Simulation summary

Crystal  Space group  System  experiment  Functional  Result
Ni$_2$Nb  Immm, no. 71  -  -  r2SCAN  V/N 12.8 Å³/atom
FeSr$_2$O$_2$F$_2$  I4/mmm, no. 139  -1.2% uniaxial strain along [110]  -  PET-OMat-S (machine-learned potential)  V/N 15.2 Å³/atom
IrSr$_2$Ge  R3m, no. 160  -  -  OFR2  ΔH$_f$ -0.52 eV atom⁻¹
ZnMg$_5$O$_6$  P$\bar{3}$m1, no. 164  -  -  r2SCAN  average κ$_L$ at 300 K 16.14 W/(m·K); basal-plane (⊥ c) lattice thermal conductivity at T = 300 K 19.46 W/(m·K); lattice thermal conductivity κ$_L$ along c at 300 K 9.512 W/(m·K); Tr(κ$_L$)/3 at 300 K with zero isotopic mass variance 17.12 W/(m·K)
VMo  Fd-3m  -  -  r2SCAN  unit-cell edge length a 6.128 Å; calculated density 8.480 g cm⁻³; average nearest-neighbor distance ⟨d$_{NN}$⟩ 2.653 Å
Pd2Ni  I4/mmm  -  -  PBEsol  V/N 13.3 Å³/atom
chalcopyrite zinc tin arsenide  -  -  a = 5.851, c = 11.704 Å (chalcopyrite, 298 K), density = 5.53 g/cm³ (298 K, pycnometry)  HSE06  unit-cell edge length a 5.885 Å; lattice constant c 11.79 Å; calculated density 5.433 g cm⁻³; average nearest-neighbor distance ⟨d$_{NN}$⟩ 2.518 Å; minimum first-shell distance around As 2.485 Å; maximum first-shell As–neighbour separation r$_{max}$ 2.618 Å
HfAg$_3$LiSe$_4$  P$\bar{4}$3m, no. 215  -  -  r²SCAN+SOC  V/N 26.3 Å³/atom